* Cu4In [Imma]: DFT-r2SCAN nearest neighbours (Cu–Cu) 2.43 Å, nearest neighbours (Cu–In) 2.65 Å
* ordered Rb0.5K0.25Na0.25H [Cmcm]: DFT-r2SCAN nearest neighbours (Na–H) 2.23 Å, nearest neighbours (Rb–H) 2.76 Å, nearest neighbours (K–H) 3.01 Å
* LiOsO2F2 [P21/c]: DFT-r2SCAN nearest neighbours (Os–O) 1.87 Å, nearest neighbours (Li–F) 1.92 Å
* AgPu2F8 [C2/m]: DFT-r2SCAN nearest neighbours (Pu–F) 2.24 Å, nearest neighbours (F–F) 2.34 Å, nearest neighbours (Ag–F) 2.43 Å
* RbHgPuSe3 [Cmcm]: r2SCAN+rVV10 nearest neighbours (Hg–Se) 2.60 Å, nearest neighbours (Pu–Se) 2.95 Å, nearest neighbours (Rb–Se) 3.43 Å
* LiCu3ZrSe4 [P-43m]: DFT-r2SCAN nearest neighbours (Zr–Se) 2.51 Å, nearest neighbours (Cu–Se) 2.52 Å, nearest neighbours (Li–Se) 2.52 Å
* CaFeAgP [P4/nmm]: DFT-r2SCAN nearest neighbours (Fe–P) 2.31 Å, nearest neighbours (Ag–Ag) 2.69 Å, nearest neighbours (Ca–P) 2.99 Å
* RuIrSb6 [C2/m]: r2SCAN+rVV10 nearest neighbours (Ru–Sb) 2.61 Å, nearest neighbours (Ir–Sb) 2.63 Å
* AgNiAuF6 [P-31c]: r2SCAN+U nearest neighbours (Ni–F) 2.01 Å, nearest neighbours (Au–F) 2.15 Å, nearest neighbours (Ag–F) 2.38 Å
* Ni2FeGa [Fm-3m]: DFT-r2SCAN nearest neighbours (Ni–Fe) 2.47 Å, nearest neighbours (Ni–Ga) 2.47 Å
* CrPtZn2 [Fm-3m]: DFT-r2SCAN nearest neighbours (Cr–Zn) 2.64 Å, nearest neighbours (Pt–Zn) 2.64 Å
* CsPbCdCl5 [C2/c]: r2SCAN+rVV10 nearest neighbours (Cd–Cl) 2.47 Å, nearest neighbours (Pb–Cl) 2.77 Å, nearest neighbours (Cs–Cl) 3.34 Å